DFT results

Cs3PaPb2S6 (C2/m) was studied in r2SCAN+rVV10 shifted to the HSE06 gap, where its refractive index at long wavelengths equals 2.35, its electronic permittivity equals 5.53, its refractive index at 589 nm equals 2.49, its birefringence at long wavelengths equals 0.176, its birefringence at 589 nm equals 0.236 and its Abbe number equals 12.